DFT results

Compound & Space group & Theory & Hole conductivity effective mass (directional harmonic mean) [mₑ] \\
\hline
orthorhombic SnGeN$_{2}$ & No. 46 & RPBE+D3 & 0.632 \\
orthorhombic ScPb$_{2}$TaO$_{6}$ & No. 38 & DFT-r2SCAN & 0.619 \\